DFT results

Compound & Functional & Remark & Dissociation energy (T = 0 K) [eV] \\
\hline
the gas-phase dissociation Si(CF3)Cl⁻ → SiCl⁻ + CF3 & ωB97M-V//ωB97X-D3(BJ) & not checked against measurements & 3.59 \\
gas-phase dissociation SiH3(NEtMe)⁺ → SiH2(NEtMe)⁺ + H & ωB97M-V//ωB97X-D3(BJ) & not checked against measurements & 1.96 \\
the gas-phase dissociation SnH3Ph⁻ → SnH2Ph⁻ + H & ωB97M-V//ωB97X-D3(BJ) & not checked against measurements; the ion is at best metastable & 0.88 \\
gas-phase dissociation MoMeF4⁻ → MoMeF3⁻ + F & ωB97M-V//ωB97X-D3(BJ) & not checked against measurements & 5.53 \\